According to r2SCAN molecular dynamics, the recoil ejection of MoN from the surface of (100)-oriented molybdenum with 1.3 × 10¹⁴ nitrogen atoms/cm² added to its bare surface (MoN kicked as a unit along the outward surface normal, shared ligands included, bound by 9 Mo-Mo and 4 N-Mo bonds, Mo 0.60 Å below the topmost atom, 0.79 nm² supercell, T = 0 K, one 8.047 eV recoil trajectory) has an ejection angle from the surface normal as the Mo clears the surface of 41 deg, a tangential kinetic energy of the molybdenum atom as it breaks free of the surface of 0.30 eV, a kinetic energy of the substrate when Mo clears the surface of 0.91 eV and a largest substrate-atom displacement u_max at the instant the emitted Mo gets clear of 0.24 Å.

At the r2SCAN molecular dynamics level, the recoil ejection of HfF from the surface of fluorinated m-HfO₂(1̄11) (18.3 F/nm²) (HfF launched outward along the surface normal with 12.42 eV, all its atoms moving at one velocity, 4 Hf-O and 4 Hf-F surface bonds, Hf 2.02 Å below the highest atom, 1.31 nm² cell at 0 K, single run) (remark: may be off, as the trajectory didn't conserve energy well) shows an outgoing polar angle θ_out of HfF₃ at the point of escape of 9 deg, an in-plane centre-of-mass kinetic energy of the HfF₃ group as it comes free of 0.07 eV, a rotational and vibrational kinetic energy of HfF₃ on leaving the surface of 0.62 eV, a slab KE as the HfF₃ fragment clears the surface of 2.05 eV and a maximum slab-atom displacement d_max as the HfF₃ clears the surface of 1.28 Å.